Relaxed structures from a DFT study of interstitial Zn at the Ga core of the 90° Shockley partial in GaSb (F-43m)

They can include metastable forms and reference structures, such as a clean host or a free molecule. Learned potentials proposed many of the starting structures, and made any amorphous part.

The defect in the dipole's cell (Ga288Sb288Zn), relaxed in r2SCAN:
577
Lattice="21.2393 -21.3152 0.0118 23.7565 21.3152 -0.032 0 0 17.3492" pbc="T T T"
Sb 22.111 -18.201 0.03
Ga 24.579 -17.294 0.035
Sb 16.963 -14.644 0.018
Sb 24.479 -14.64 0.023
Ga 19.469 -13.751 0.022
Ga 26.939 -13.698 0.023
Sb 11.872 -11.12 0.026
Sb 19.436 -11.089 0.016
Sb 26.915 -11.061 0.01
Ga 21.944 -10.204 0.013
Sb 29.427 -7.554 -0.001
Sb 21.979 -7.546 0.01
Ga 9.294 -6.664 0.029
Ga 16.974 -6.66 0.004
Ga 24.485 -6.651 0.006
Ga 31.916 -6.684 0.016
Sb 9.197 -3.995 0.041
Sb 17.105 -3.993 -0.001
Sb 24.601 -3.996 0.007
Sb 31.947 -4.046 0.007
Ga 4.143 -3.101 0.034
Ga 19.66 -3.111 -0.002
Ga 27.107 -3.09 -0.006
Sb 20.012 -0.463 0.001
Sb 41.402 -0.469 -0.014
Ga 22.53 0.459 -0.005
Sb 30.425 3.04 -0.013
Sb 38.337 3.049 0.003
Sb 22.863 3.106 -0.003
Sb 8.245 3.172 0.008
Ga 33.035 3.854 0.025
Ga 25.394 4.005 -0.001
Ga 40.826 4.011 -0.004
Ga 18.107 4.124 -0.013
Sb 33.085 6.563 0.009
Sb 18.102 6.74 -0.003
Sb 25.505 6.664 0.001
Ga 28.028 7.542 0.007
Ga 35.611 7.493 -0.009
Ga 20.589 7.6 -0.006
Sb 13.126 10.216 -0.015
Sb 20.588 10.238 -0.003
Sb 28.059 10.206 0.003
Ga 15.616 11.068 0.016
Ga 23.076 11.121 -0.006
Ga 30.578 11.079 0.012
Sb 15.585 13.698 0.042
Sb 23.027 13.772 -0.008
Sb 30.544 13.751 0.002
Ga 18.056 14.588 -0.017
Ga 25.518 14.659 -0.005
Sb 25.408 17.315 -0.009
Ga 20.402 18.182 -0.01
Ga 34.45 -3.281 0.135
Sb 3.78 -0.443 0.136
Ga 1.242 0.459 0.067
Ga 8.46 0.513 0.11
Sb 34.918 -0.696 0.574
Zn 11.8 0.614 1.843
Sb 37.557 -0.642 1.903
Ga 13.16 -6.601 2.119
Sb 13.214 -3.911 2.069
Ga 15.815 -3.052 2.119
Sb 31.012 -0.473 2.098
Sb 16.231 -0.396 2.143
Ga 18.79 0.455 2.144
Ga 26.224 0.462 2.142
Sb 11.845 3.217 2.076
Ga 14.31 4.12 2.141
Ga 9.405 7.62 2.129
Sb 18.379 -18.194 2.187
Ga 20.863 -17.289 2.198
Sb 20.743 -14.637 2.188
Sb 28.181 -14.598 2.175
Ga 15.642 -13.812 2.186
Ga 23.232 -13.747 2.189
Sb 15.642 -11.12 2.181
Sb 23.195 -11.093 2.179
Sb 30.623 -11.075 2.157
Ga 33.125 -10.264 2.165
Ga 10.613 -10.193 2.199
Ga 18.164 -10.216 2.187
Ga 25.682 -10.19 2.182
Sb 33.113 -7.646 2.164
Sb 10.62 -7.494 2.197
Sb 18.205 -7.54 2.189
Sb 25.711 -7.542 2.174
Ga 20.733 -6.661 2.18
Ga 28.207 -6.66 2.165
Sb 5.452 -3.969 2.209
Sb 20.856 -3.999 2.187
Sb 28.299 -4.008 2.161
Ga 37.994 -3.245 2.151
Ga 23.385 -3.096 2.173
Ga 30.797 -3.132 2.18
Sb 23.688 -0.445 2.18
Ga 42.529 0.474 2.162
Sb 4.583 3.108 2.193
Sb 19.154 3.101 2.168
Sb 26.627 3.104 2.168
Ga 36.914 3.836 2.159
Ga 21.66 4.003 2.17
Ga 29.203 3.964 2.165
Ga 7.006 4.084 2.171
Sb 29.287 6.637 2.173
Sb 36.871 6.55 2.157
Sb 14.345 6.742 2.166
Sb 21.768 6.661 2.167
Ga 31.837 7.481 2.19
Ga 16.845 7.562 2.169
Ga 24.27 7.562 2.169
Sb 16.853 10.193 2.177
Sb 24.306 10.222 2.167
Sb 31.86 10.18 2.178
Ga 19.332 11.091 2.169
Ga 26.811 11.114 2.17
Sb 19.289 13.735 2.165
Sb 26.785 13.779 2.168
Ga 21.764 14.636 2.163
Ga 29.292 14.677 2.175
Sb 21.653 17.286 2.155
Ga 24.119 18.193 2.159
Sb 23.786 20.853 2.181
Ga 35.592 -6.809 2.254
Sb 35.56 -4.187 2.324
Ga 7.959 -3.028 2.253
Ga 5.08 0.468 2.288
Sb 34.265 2.98 2.25
Sb 7.685 -0.355 2.474
Ga 33.488 0.41 2.501
Sb 12.597 -0.464 4.048
Ga 38.657 0.436 4.184
Sb 19.439 -11.101 4.349
Sb 26.9 -11.109 4.348
Ga 14.386 -10.182 4.342
Ga 21.946 -10.213 4.348
Ga 29.38 -10.237 4.334
Sb 21.983 -7.555 4.343
Sb 29.377 -7.61 4.335
Sb 14.404 -7.487 4.325
Ga 31.877 -6.836 4.332
Ga 24.487 -6.654 4.341
Ga 16.942 -6.603 4.344
Sb 31.868 -4.225 4.323
Sb 39.206 -4.059 4.347
Sb 24.603 -4 4.336
Sb 17.024 -3.92 4.347
Ga 12.027 -3.057 4.294
Ga 19.602 -3.083 4.341
Ga 27.111 -3.109 4.33
Sb 27.374 -0.455 4.327
Sb 41.234 -0.465 4.252
Ga 29.876 0.425 4.277
Ga 22.468 0.459 4.35
Sb 15.432 3.117 4.301
Sb 22.863 3.103 4.338
Sb 38.309 3.082 4.314
Ga 17.935 3.989 4.33
Ga 25.394 4.008 4.332
Ga 40.827 3.995 4.315
Ga 10.652 4.161 4.294
Sb 18.039 6.637 4.333
Sb 25.512 6.671 4.335
Sb 10.65 6.775 4.285
Ga 20.53 7.538 4.334
Ga 35.62 7.487 4.337
Ga 13.133 7.614 4.337
Ga 28.038 7.559 4.333
Sb 13.123 10.232 4.338
Sb 20.56 10.189 4.333
Sb 28.081 10.231 4.334
Ga 23.049 11.093 4.336
Ga 30.605 11.127 4.336
Sb 23.01 13.749 4.333
Sb 30.606 13.816 4.336
Ga 18.052 14.611 4.338
Ga 25.498 14.641 4.333
Sb 25.382 17.297 4.33
Ga 20.403 18.2 4.314
Sb 22.116 -18.201 4.366
Ga 24.587 -17.297 4.375
Sb 16.96 -14.659 4.351
Sb 24.472 -14.649 4.358
Ga 19.468 -13.763 4.354
Ga 26.944 -13.75 4.36
Sb 11.875 -11.125 4.362
Ga 9.37 -6.534 4.374
Sb 9.379 -3.824 4.389
Ga 4.108 -3.118 4.367
Sb 3.749 -0.458 4.38
Sb 19.901 -0.43 4.377
Ga 1.236 0.462 4.356
Ga 15.085 0.467 4.364
Sb 30.426 3.052 4.36
Sb 8.202 3.241 4.358
Ga 33.051 3.877 4.432
Sb 33.084 6.577 4.391
Ga 15.626 11.038 4.355
Sb 15.607 13.658 4.382
Ga 34.289 -3.3 4.486
Ga 8.799 0.683 4.763
Sb 33.786 -0.704 4.951
Ga 11.049 0.645 5.835
Sb 31.184 -0.666 6.292
Sb 37.684 -0.495 6.424
Sb 11.818 3.146 6.41
Sb 18.346 -18.209 6.526
Ga 20.841 -17.31 6.532
Sb 20.729 -14.652 6.528
Sb 28.18 -14.602 6.542
Ga 15.694 -13.756 6.521
Ga 23.223 -13.764 6.529
Sb 15.669 -11.083 6.507
Sb 23.184 -11.108 6.521
Sb 30.627 -11.086 6.503
Ga 10.617 -10.191 6.531
Ga 18.184 -10.193 6.511
Ga 25.672 -10.212 6.515
Ga 33.118 -10.241 6.52
Sb 25.696 -7.565 6.512
Sb 33.106 -7.62 6.526
Sb 10.624 -7.493 6.538
Sb 18.219 -7.526 6.498
Ga 35.597 -6.805 6.549
Ga 20.746 -6.652 6.505
Ga 28.193 -6.706 6.513
Ga 13.16 -6.589 6.52
Sb 28.255 -4.063 6.508
Sb 5.415 -4.013 6.525
Sb 20.868 -3.993 6.494
Sb 13.209 -3.901 6.526
Ga 30.746 -3.264 6.48
Ga 37.95 -3.157 6.495
Ga 7.902 -3.061 6.537
Ga 23.399 -3.094 6.503
Sb 23.717 -0.446 6.498
Ga 42.454 0.448 6.454
Ga 26.238 0.472 6.504
Sb 4.584 3.118 6.532
Sb 19.124 3.09 6.504
Sb 26.616 3.115 6.506
Ga 14.294 4.036 6.483
Ga 21.639 3.991 6.501
Ga 29.173 3.994 6.501
Ga 37.029 3.97 6.524
Ga 7.024 4.081 6.548
Sb 36.944 6.643 6.503
Sb 14.329 6.677 6.49
Sb 21.757 6.651 6.503
Sb 29.277 6.661 6.508
Ga 16.826 7.524 6.502
Ga 24.263 7.547 6.503
Ga 31.815 7.535 6.526
Ga 9.413 7.6 6.473
Sb 16.852 10.156 6.513
Sb 24.298 10.206 6.503
Sb 31.852 10.216 6.512
Ga 19.327 11.073 6.5
Ga 26.804 11.092 6.504
Sb 19.293 13.719 6.496
Sb 26.768 13.753 6.5
Ga 21.76 14.648 6.497
Ga 29.272 14.641 6.5
Sb 21.649 17.304 6.491
Ga 24.119 18.208 6.496
Sb 23.778 20.868 6.485
Sb 35.561 -4.182 6.594
Ga 15.794 -3.014 6.552
Sb 7.316 -0.443 6.641
Ga 4.843 0.458 6.582
Ga 18.657 0.453 6.567
Sb 34.51 3.049 6.591
Sb 16.046 -0.35 6.695
Ga 35.23 0.466 6.801
Sb 11.027 -0.434 8.296
Ga 11.694 -3.03 8.582
Sb 27.552 -0.453 8.598
Ga 30.146 0.441 8.597
Ga 38.81 0.382 8.65
Sb 30.477 3.088 8.639
Ga 10.668 4.106 8.584
Sb 10.647 6.726 8.633
Sb 22.11 -18.205 8.705
Ga 24.582 -17.301 8.706
Sb 16.961 -14.652 8.696
Sb 24.479 -14.647 8.7
Ga 19.466 -13.753 8.696
Ga 26.943 -13.71 8.696
Sb 11.878 -11.11 8.703
Sb 19.436 -11.088 8.686
Sb 26.913 -11.072 8.689
Ga 14.4 -10.21 8.683
Ga 21.945 -10.202 8.686
Ga 29.407 -10.213 8.681
Sb 29.421 -7.571 8.685
Sb 14.444 -7.531 8.661
Sb 21.983 -7.542 8.679
Ga 31.91 -6.704 8.692
Ga 9.292 -6.642 8.705
Ga 16.978 -6.648 8.676
Ga 24.491 -6.647 8.681
Sb 31.949 -4.066 8.686
Sb 39.195 -4.074 8.652
Sb 9.198 -3.976 8.713
Sb 17.101 -3.984 8.663
Sb 24.616 -3.989 8.674
Ga 4.133 -3.108 8.705
Ga 19.656 -3.105 8.674
Ga 27.132 -3.093 8.679
Sb 20.015 -0.458 8.653
Sb 41.337 -0.468 8.662
Ga 1.215 0.452 8.72
Ga 22.542 0.455 8.668
Sb 38.328 3.037 8.681
Sb 8.26 3.111 8.683
Sb 22.861 3.103 8.671
Sb 15.521 3.239 8.672
Ga 33.076 3.915 8.706
Ga 25.391 4.003 8.678
Ga 40.818 3.999 8.676
Ga 18.003 4.064 8.671
Sb 33.094 6.605 8.678
Sb 18.07 6.693 8.676
Sb 25.504 6.662 8.676
Ga 28.029 7.538 8.683
Ga 35.628 7.507 8.674
Ga 13.127 7.584 8.654
Ga 20.555 7.574 8.671
Sb 13.119 10.207 8.666
Sb 20.573 10.219 8.673
Sb 28.06 10.203 8.678
Ga 15.62 11.03 8.675
Ga 23.061 11.112 8.669
Ga 30.577 11.084 8.688
Sb 15.598 13.65 8.692
Sb 23.018 13.766 8.666
Sb 30.545 13.755 8.678
Ga 18.049 14.6 8.655
Ga 25.508 14.654 8.669
Sb 25.398 17.31 8.665
Ga 20.395 18.19 8.662
Ga 34.449 -3.282 8.799
Sb 3.751 -0.452 8.785
Ga 8.561 0.433 8.787
Ga 14.935 0.68 8.972
Sb 34.898 -0.69 9.148
Ga 12.671 0.647 10.029
Sb 13.223 -3.865 10.699
Sb 37.493 -0.644 10.724
Sb 11.912 3.143 10.698
Sb 30.628 -11.112 10.849
Ga 33.11 -10.251 10.841
Ga 13.166 -6.562 10.786
Ga 28.214 -6.647 10.847
Sb 20.882 -3.998 10.846
Ga 37.973 -3.247 10.837
Ga 23.415 -3.091 10.848
Ga 15.854 -3.045 10.809
Sb 23.791 -0.447 10.818
Ga 26.359 0.449 10.814
Ga 18.912 0.455 10.847
Ga 42.516 0.465 10.826
Sb 19.161 3.108 10.836
Sb 26.656 3.103 10.831
Ga 36.919 3.83 10.842
Ga 21.661 4.009 10.841
Ga 7.019 4.068 10.81
Ga 14.308 4.174 10.804
Sb 36.878 6.547 10.838
Sb 29.302 6.631 10.841
Sb 21.77 6.664 10.838
Sb 14.359 6.778 10.84
Ga 9.422 7.568 10.814
Ga 16.858 7.579 10.844
Ga 24.272 7.563 10.842
Sb 24.305 10.222 10.84
Ga 19.333 11.103 10.84
Ga 26.81 11.111 10.843
Sb 19.285 13.746 10.838
Sb 26.779 13.774 10.841
Ga 21.76 14.642 10.835
Ga 29.286 14.67 10.849
Sb 21.646 17.29 10.828
Ga 24.111 18.194 10.83
Sb 23.775 20.853 10.841
Sb 18.371 -18.2 10.866
Ga 20.854 -17.29 10.869
Sb 20.74 -14.637 10.862
Sb 28.184 -14.613 10.852
Ga 15.644 -13.813 10.866
Ga 23.229 -13.744 10.86
Sb 15.649 -11.121 10.857
Sb 23.196 -11.089 10.854
Ga 10.62 -10.179 10.876
Ga 18.169 -10.216 10.859
Ga 25.684 -10.184 10.856
Sb 33.097 -7.632 10.856
Sb 10.63 -7.476 10.866
Sb 18.216 -7.542 10.855
Sb 25.718 -7.535 10.851
Ga 35.6 -6.87 10.886
Ga 20.744 -6.66 10.852
Sb 35.574 -4.273 10.945
Sb 5.438 -3.98 10.883
Sb 28.32 -3.996 10.851
Ga 30.826 -3.134 10.868
Ga 7.944 -3.048 10.922
Sb 31.082 -0.48 10.874
Sb 16.417 -0.427 10.851
Ga 5.028 0.46 10.944
Sb 34.269 3.004 10.907
Sb 4.585 3.105 10.87
Ga 29.229 3.951 10.852
Ga 31.846 7.493 10.872
Sb 16.857 10.204 10.855
Sb 31.866 10.191 10.852
Sb 7.607 -0.387 11.091
Ga 33.541 0.427 11.08
Sb 12.704 -0.383 12.571
Ga 12.067 -2.984 12.92
Ga 38.736 0.4 12.895
Sb 15.458 3.131 12.946
Ga 10.669 4.046 12.865
Sb 22.113 -18.196 13.037
Ga 24.582 -17.286 13.04
Sb 16.961 -14.664 13.028
Sb 24.473 -14.637 13.031
Ga 19.466 -13.762 13.029
Ga 26.945 -13.733 13.023
Sb 11.879 -11.124 13.035
Sb 19.442 -11.1 13.024
Sb 26.914 -11.087 13.02
Ga 14.387 -10.178 13.013
Ga 21.948 -10.208 13.023
Ga 29.396 -10.2 13.004
Sb 29.412 -7.565 13.014
Sb 14.411 -7.479 12.985
Sb 21.992 -7.55 13.018
Ga 31.901 -6.713 13.021
Ga 16.959 -6.627 13.019
Ga 24.496 -6.643 13.02
Ga 9.382 -6.515 13.044
Sb 39.206 -4.051 13.028
Sb 17.064 -3.954 13.01
Sb 24.629 -3.989 13.015
Sb 9.405 -3.795 13.05
Ga 4.101 -3.123 13.039
Ga 19.642 -3.097 13.01
Ga 27.141 -3.088 13.03
Sb 34.916 -0.693 12.99
Sb 3.728 -0.463 13.047
Sb 20.067 -0.455 13.019
Sb 41.304 -0.457 12.966
Sb 27.483 -0.447 13.031
Ga 1.223 0.464 13.022
Ga 15.199 0.465 12.995
Ga 22.595 0.459 13
Sb 30.441 3.044 13.048
Sb 22.895 3.111 12.996
Sb 38.302 3.051 13.001
Sb 8.185 3.235 13.043
Ga 17.953 4.007 12.997
Ga 25.423 4.007 13.001
Ga 40.808 3.987 12.994
Sb 10.682 6.694 12.979
Sb 18.051 6.655 13.007
Sb 25.527 6.672 13.002
Ga 20.542 7.548 13.005
Ga 35.623 7.486 13.015
Ga 13.133 7.637 12.997
Ga 28.052 7.558 13.004
Sb 20.564 10.198 13.003
Sb 28.09 10.232 13.004
Sb 13.114 10.252 13.011
Ga 15.624 11.052 13.031
Ga 23.052 11.098 13.009
Ga 30.613 11.133 13.013
Sb 23.008 13.752 13.005
Sb 30.616 13.826 13.009
Ga 18.049 14.622 13.012
Ga 25.496 14.641 13.006
Sb 25.376 17.296 13.003
Ga 20.408 18.207 12.992
Sb 31.922 -4.086 13.056
Ga 34.392 -3.252 13.078
Ga 33.046 3.872 13.104
Sb 33.091 6.574 13.065
Sb 15.6 13.672 13.057
Ga 30.039 0.384 13.162
Ga 8.619 0.657 13.362
Ga 10.946 0.623 14.276
Sb 37.696 -0.48 15.141
Ga 42.526 0.456 15.14
Ga 14.371 4.125 15.115
Ga 9.415 7.602 15.126
Sb 18.351 -18.208 15.2
Ga 20.841 -17.302 15.207
Sb 20.734 -14.645 15.203
Sb 28.175 -14.579 15.209
Ga 15.679 -13.769 15.192
Ga 23.225 -13.751 15.203
Sb 15.663 -11.092 15.178
Sb 23.192 -11.095 15.195
Sb 30.633 -11.079 15.163
Ga 10.621 -10.187 15.202
Ga 18.182 -10.206 15.189
Ga 25.681 -10.188 15.186
Ga 33.118 -10.215 15.193
Sb 33.11 -7.591 15.197
Sb 10.633 -7.485 15.205
Sb 18.223 -7.54 15.179
Sb 25.718 -7.539 15.188
Ga 35.6 -6.764 15.231
Ga 20.748 -6.661 15.183
Ga 13.172 -6.578 15.177
Ga 28.215 -6.647 15.184
Sb 5.416 -4.011 15.198
Sb 20.88 -4.002 15.174
Sb 28.326 -4.003 15.196
Sb 13.237 -3.874 15.16
Ga 7.915 -3.082 15.201
Ga 15.848 -3.051 15.21
Ga 23.408 -3.095 15.179
Ga 37.974 -3.131 15.184
Ga 30.791 -3.024 15.198
Sb 31.487 -0.491 15.193
Sb 16.304 -0.4 15.207
Sb 23.739 -0.448 15.185
Ga 4.806 0.467 15.25
Ga 18.853 0.462 15.178
Ga 26.253 0.465 15.175
Sb 4.573 3.128 15.202
Sb 11.882 3.139 15.176
Sb 19.172 3.111 15.158
Sb 26.628 3.112 15.182
Ga 36.992 3.928 15.192
Ga 21.679 4.005 15.161
Ga 29.187 3.998 15.188
Ga 7.003 4.109 15.22
Sb 36.931 6.613 15.182
Sb 14.349 6.745 15.153
Sb 21.776 6.663 15.171
Sb 29.281 6.663 15.184
Ga 31.822 7.525 15.205
Ga 16.854 7.565 15.175
Ga 24.281 7.553 15.172
Sb 16.855 10.195 15.197
Sb 24.306 10.211 15.174
Sb 31.858 10.211 15.189
Ga 19.338 11.085 15.172
Ga 26.812 11.095 15.174
Sb 19.298 13.724 15.167
Sb 26.772 13.757 15.172
Ga 29.276 14.642 15.171
Ga 21.765 14.65 15.173
Sb 21.654 17.303 15.166
Ga 24.123 18.208 15.175
Sb 23.825 20.872 15.18
Sb 35.572 -4.143 15.257
Sb 7.28 -0.46 15.325
Sb 34.467 2.988 15.258
Ga 35.078 0.357 15.403
Ga 12.911 1.075 16.691
Sb 10.892 -0.595 16.895
Ga 29.993 0.385 17.162
Ga 29.407 -10.194 17.337
Sb 14.438 -7.533 17.328
Sb 39.207 -4.093 17.324
Ga 11.741 -3.158 17.276
Sb 27.441 -0.45 17.334
Ga 38.92 0.427 17.259
Ga 15.276 0.786 17.329
Sb 15.61 3.371 17.324
Ga 10.653 4.168 17.308
Sb 10.642 6.778 17.299
Ga 13.137 7.595 17.333
Ga 14.393 -10.216 17.35
